First-principles data

Pca2₁ HfO2 with 3.12% Ca on cation sites, compensated by vacancies on 1.56% of O sites, film orientation (111), biaxial strain -3%, alloy model: one Hf31CaO63 SQS, domain state: single, tensor axes: 1 = long axis, 3 = P direction from the fluorite reference by DFT (LDA) (remark: not checked against measurements) => e33 piezoelectric coefficient -2.26 C m⁻², e31 piezoelectric coefficient -0.75 C m⁻², e32 piezoelectric coefficient -1.70 C m⁻², e15 piezoelectric coefficient -0.01 C m⁻², e24 piezoelectric coefficient 0.73 C m⁻²
clean W(110), reaction HfCl4 → HfCl3* + Cl* at a full inhibitor layer of 1-hexyne (bound by BuCCH → C6H9* + ½ H2; 5.4 per nm²), 1.48 nm² slab cell, gas phase at 10 Pa by transition-state theory on optB88-vdW//r²SCAN+rVV10 (remark: not checked against measurements; from a constrained structure, not a true saddle; the inhibitors move aside, over an unknown barrier; the top may be a constrained point on the way into the layer; with estimated vibrations) => k_B T² d ln k/dT for the reaction from the adsorbed state at 250 °C 2.21 eV, log10 of the first-order rate constant for reaction of the adsorbed species, in s⁻¹, at 250 °C -9.2, log10 of the forward rate per site in s⁻¹ at 250 °C, ignoring the reverse reaction -17.3
removal of one chlorine atom from an isolated Ti(GeH3)Cl3 molecule to leave Ti(GeH3)Cl2 by ωB97M-V//ωB97X-D3(BJ) (remark: not checked against measurements) => dissociation energy at 0 K 4.07 eV
clean Ru(0001), reaction Hf(NMe2)4 → Hf(NMe2)3* + NMe2* (Hf(NMe2)4 = tetrakis(dimethylamido)hafnium) at a full inhibitor layer of ethanol (bound by EtOH → C2H5O* + ½ H2; 5.7 per nm²), less one molecule per cell,, slab cell with a surface area of 1.57 nm² by optB88-vdW//r²SCAN+rVV10 (remark: not checked against measurements; an unconfirmed saddle; the inhibitors move aside, over an unknown barrier) => transition-state energy relative to the separated reactants 0.61 eV, activation barrier from the adsorbed state 1.27 eV, ΔE_TS, inhibited minus uninhibited surface, each at its best site 3.17 eV
Heusler InMgNi2 by DFT-r2SCAN (remark: not checked against measurements) => specific Sharvin conductance, (001) plane 0.962 ×10¹⁵ S/m², specific Sharvin conductance, (110) plane 0.987 ×10¹⁵ S/m², specific Sharvin conductance, (111) plane 1.03 ×10¹⁵ S/m², direction-averaged specific Sharvin conductance 0.991 ×10¹⁵ S/m²
adsorbed CH3F on Pt(111) by detailed balance with unit sticking on optB88-vdW//rev-vdW-DF2 (remark: the same calculation in rev-vdW-DF2 missed its lab check on binding energies) => log10 of the desorption rate constant in s⁻¹ at 200 °C 11.6, log10 of the desorption rate constant in s⁻¹ at 300 °C 12.0, log10 of the desorption rate constant in s⁻¹ at 400 °C 12.1
Pca2_1 HfO2 (101) slab in vacuum (8 cation layers), c-axis polarization, 3 H2O added to each side of the slab, in-plane cell area 36 Å² by r²SCAN+rVV10 (remark: not checked against measurements; it may have no barrier to the lower form; only metastable) => average metal–oxygen bond distance for O bonded to 3 cations at the negatively poled surface 2.09 angstrom, Bader charge averaged over O atoms bound to 3 cations on the face with negative polarization charge -1.31 e, mean bond distance of OH with 1 neighboring cation at the surface with negative polarization charge 2.06 angstrom, ⟨q_Bader⟩ for OH coordinated by 1 cation on the negative polar face -0.67 e, d_avg(OH–cation) for 2-fold coordination at the negative polar surface 2.15 angstrom, ⟨q_Bader⟩ for OH coordinated by 2 cations on the negative polar face -0.68 e
arsenic dangling bond backed by one indium and two gallium atoms in the vicinity of the Al2O3/In0.5Ga0.5As(110) interface, 1.0 Å into the In0.5Ga0.5As from interface 1, the upper (110) face of In0.5Ga0.5As against Al2O3, total charge 0, reaction: As• + H2 → As-H + H by DFT-r2SCAN (remark: one path at one site in one model; the released atom ends up bonded, not free; not checked against measurements) => reaction energy for infinitely separated reactants and products 2.58 eV
gaseous Co(PF3)2, name: bis(trifluorophosphine)cobalt by ωB97M-V//ωB97X-D3(BJ) => E(cation, optimized) − E(cation, neutral geometry) -0.94 eV
TiAl (P4/mmm), free-standing 0.61 nm thick (001) film, indices of the four-atom cell, 3 atomic layers, both faces Al-terminated by PBEsol on rescaled r²SCAN geometries (remark: not checked against measurements) => formation energy per atom relative to the bulk compound at 0 K (chemical potential of excess atoms taken from aluminum metal) 0.449 eV per atom, surface energy per nominal area at 0 K (excess atoms referenced to Al metal) 1.38 J/m²
the gas-phase reaction HfCp2Cl2 + Si(OH)2(OSiH3)2 → Hf(OSi(OH)(OSiH3)2)Cp2Cl + HCl, second reactant: a molecular model of a geminal silanol; surface modeled: silica by ωB97M-V//ωB97X-D3(BJ) => Eckart tunnelling factor κ at 100 °C for the highest TS 1, Eckart tunnelling factor κ at 200 °C for the highest TS 1, Eckart tunnelling factor κ at 300 °C for the highest TS 1, Eckart tunnelling factor κ at 400 °C for the highest TS 1
hexagonal GaN (No. 186), wurtzite-type, uniaxial tensile stress ∥ [0001] added to a fixed isotropic tension of 2 GPa, cell otherwise relaxed, stress and strain taken from the prestressed state by DFT-r2SCAN => lowest vibrational frequency of a small supercell strained 12.5% in tension (rigid translations removed, imaginary shown as negative) 2.99 THz
cubic CoSi2 (No. 225), free-standing 1.23 nm thick (111) film, 12-atomic-layer slab, Si-terminated on both sides, unrelaxed spacing of 0.77 Å to the subsurface Co layer by PBEsol on rescaled r²SCAN geometries (remark: not checked against measurements) => energy per atom relative to the bulk crystal at 0 K 0.220 eV per atom, surface excess energy based on nominal area at 0 K 1.73 J/m²
the gas-phase reaction TiCp(NEtMe)3 → TiCp(NEtMe)2 + NEtMe by a collision-limit estimate on PBE0-D3(BJ) (remark: not checked against measurements) => log10(k∞,max/s⁻¹) at 200 °C -7.2, log10(k∞,max/s⁻¹) at 300 °C -2.3, log10(k∞,max/s⁻¹) at 400 °C 1.1
HF* dissociation into F* + H* over Si-terminated IrSi(011) (axis order b < a < c) by harmonic transition-state theory on RPBE//rev-vdW-DF2 => log10 k_fwd (s⁻¹) at 200 °C 9.2, log10 k_fwd (s⁻¹) at 300 °C 9.6, log10 k_fwd (s⁻¹) at 400 °C 9.9, log10(k_rev/s⁻¹) at 300 °C, per site at unit coverages -2.7, log10 of the probability of reaction per surface impingement from the gas at 300 °C -3.5
a-InGaZnO4 obtained at a quenching rate of 3 K ps⁻¹, O atom (bonded to 2 In, 1 Ga and 1 Zn; 2.76 Å from the defect) at interstitial H (charge +1; as a hydroxyl; nearest metals Zn at 2.3 Å, Ga at 2.4 Å, Zn at 2.4 Å, In at 2.6 Å and Zn at 2.7 Å) by HSE06 on r²SCAN geometries (remark: such values missed their lab check; a learned potential made the glass; the sign means little, as η is near 1) => nuclear quadrupole coupling constant C_Q of ¹⁷O 1.93 MHz